First-principles data

With HSE06 on r2SCAN geometries, we obtain for an O atom (bonded to 1 In, 1 Ga and 1 Zn at 1.84 to 2.07 Å) in non-crystalline InGaZnO₄ formed by cooling at 270 kelvin per picosecond (undefected host, quenched structure no. 2) (remark: such values missed their lab check; a learned potential made the glass) a C_Q(¹⁷O) of 3.29 MHz.